Calculated properties

Compound & Symmetry & Case & Theory & Remark & Highest Γ-point phonon frequency [cm⁻¹] \\
\hline
trigonal Zr3SSe3Te2 & P3m1 & - & r2SCAN+D3(BJ) & without LO-TO splitting & 299 \\
monoclinic BAl2N3 & Cc & +2% biaxial strain in the (100) plane & GGA-PBEsol & without LO-TO splitting & 837 \\
monoclinic Ga4In2AuAgLa2 & C2 & -1.6% biaxial strain in the (001) plane & r²SCAN & without LO-TO splitting & 232 \\
hexagonal ZrScN & P-6m2 & +0.75% biaxial strain in the (11-20) plane & r²SCAN & without LO-TO splitting & 533 \\
hexagonal ZnCuAs & P63mc & +1.6% biaxial strain in the (11-20) plane & GGA-PBEsol & without LO-TO splitting & 229 \\
hexagonal FeVP & P63/mmc & - & r²SCAN & without LO-TO splitting & 395 \\
WPdNi & Cmcm & - & PET-OMat-S (machine-learned potential) & without LO-TO splitting & 263 \\
hexagonal Ti4N2AsSb & P-6m2 & - & GGA-PBEsol & without LO-TO splitting & 573 \\
orthorhombic Si3CSn2 & Imm2 & +0.75% biaxial strain in the (100) plane & PET-OMAD-S (machine-learned potential) & without LO-TO splitting & 528 \\
rhombohedral PtBa2 & R-3m & - & PET-OMAD-S (machine-learned potential) & without LO-TO splitting & 96 \\
In3GaTe2Se2 & R3m & +2.25% shear strain between [1-100] and [11-20] & r2SCAN+D3(BJ) & without LO-TO splitting & 244 \\
rhombohedral AlTi2C & R-3m & - & r²SCAN & without LO-TO splitting & 652 \\